r2SCAN+rVV10 gives the band of the Si-O stretch of OH bonded to Si (mixed with the motion of the slab's own bonds; bend of OH bonded to Si; the higher in wavenumber of 2 such; 2 modes per cell) at the reacting site after the step O-H* + SiMe2(NMe2)2 → O-SiMe2(NMe2)* + HNMe2 on α-cristobalite SiO2(101) with a single-silanol density of 4.9 nm⁻² (cell area 1.6 nm²) (remark: the product may have lower forms) a mean length of the stretching bonds of 1.618 Å, a Cartesian force constant between the bond's two atoms (along the bond) of 26.9 eV/Å² and a share of the named motion in the band of 65 %.